Rh (space group Fm-3m), B_i at the 1/2⟨110⟩ 60° dislocation, b = 1/2⟨110⟩, ξ ∥ ⟨110⟩, (111) glide plane, defect repeated periodically every 8.0 Å along the line by DFT (PBEsol) => distance from B to its nearest atom (in the bulk) 2.02 Å, Löwdin charge of B (in the bulk) -0.69 e
the reaction MoCl4* + B* → MoCl3* + BCl* on Mo(110) precovered with 23.2 B per nm², 1.12 nm² cell by rev-vdW-DF2 (remark: this method missed its lab check on clean surfaces' barriers; the barrier may be too high, as the path starts above the reactants' lowest state) => energy of the transition state less that on the clean surface, both relative to the gas 0.97 eV
hydroxylated α-cristobalite SiO2(101) (single silanols, 4.9 OH/nm²), band of the Ru-C stretch of CH bonded to two C and Ru (one mode per cell) at the reacting site after the step O-H* + RuCp2 → O-Ru(C5H5)* + CpH, supercell cross-section 1.6 nm² by DFT (PBEsol) (remark: the product may have lower forms) => mean length of the stretching bonds 2.075 Å
Si32C16O48H32 supercell representing OSG (SiCOH) with one CH2 bridge per three oxygen bridges, reaction Si-C + HCl → Si-Cl + H-C of one molecule with one Si-C bond, one representative 1.84 Å Si–C bond, first shell of attacked Si: 3 O + 1 C, of leaving C: 2 H + 2 Si at 105°, 106° and 132° from the bond, values for the reacted structure by r2SCAN+rVV10 (remark: the glass is a bond-switching model) => distance from the attacked Si to the leaving C 3.16 Å, distance from the attacked Si to the molecule's Cl 2.05 Å, distance from the molecule's Cl to the transferred H 3.07 Å, distance from the leaving C to the transferred H 1.09 Å
monoclinic HfO2(001) hydroxylated to 7.6 bridged OH groups/nm², O atom (in ClMoO2; bonded to Mo) of the adsorbed product of the step O-H* + MoO2Cl2 → O-MoO2Cl* + HCl, adsorption density 0.95 nm⁻² by PBEsol ΔSCF on r2SCAN+rVV10 geometries (remark: its lab check passed, but had no case like this; the product may have lower forms) => core-level O 1s binding energy (from the vacuum level of the adsorbate-free surface, calibrated to one measured line) 535.76 eV, core-level O 1s binding-energy shift (relative to the substrate's own line) 0.36 eV
In-Ga-Zn oxide (amorphous, 1:1:4 metal atomic ratio), Ga atom (bonded to 5 O; 3.54 Å from the defect) at an O vacancy holding one H (charge +1; as H on metal; the missing O was bonded to 1 Ga and 3 Zn; nearest metals Ga at 1.7 Å, Zn at 1.9 Å, Zn at 2.5 Å, Zn at 2.6 Å and Zn at 3.2 Å) by r2SCAN meta-GGA (remark: not checked against measurements; a learned potential made the glass; includes a lasting rearrangement of the glass; without the cell's charged background, about 0.2 eV higher per unit of positive charge; with the core hole its sign may differ) => initial-state Ga 1s binding-energy shift (relative to its element's mean in the defect-free film) -0.11 eV, initial-state Ga 1s binding-energy shift (relative to the same atom without the defect) -0.01 eV
thermal ALD of NiSi on Ni/Si-terminated NiSi(111) from Ni(CH2CHCH2)Cp, then SiH2I2, doses: 10 Pa for 2 s then 100 Pa for 10 s, with 5 s purges by a mean-field microkinetic model on RPBE//rev-vdW-DF2 (worse than guessing on published processes) (remark: this model missed its lab check; the model has no sink for the precursor's carbon, so any that stays limits growth; no growth of NiSi, with solid C favoured; that may be false, as this functional puts deposition too far uphill; not yet steady) => net Ni growth per cycle (300 °C) 0.072 atoms/nm², net Si growth per cycle (300 °C) 0.068 atoms/nm², net Ni growth per cycle (400 °C) 0.00 atoms/nm², net Si growth per cycle (400 °C) 0.045 atoms/nm²
β-Si3N4 (0001) facet functionalized with NH2 at 6.0/nm² and NH at 6.0/nm², Ga atom (in CH5GaN; bonded to N and C, and to 2 N of the surface) of the adsorbed product of the step N-GaMe2* + NH3 → N-GaMe(NH2)* + CH4 (earlier: GaMe3 binds at N-H and loses Me as CH4), adsorption density 0.67 nm⁻² by PBEsol ΔSCF on r2SCAN+rVV10 geometries (remark: its lab check passed, but had no case like this; its calibration, in a metal, may not carry over; the product may have lower forms) => core-level Ga 2p3/2 binding energy (from the vacuum level of the adsorbate-free surface, calibrated to one measured line) 1120.60 eV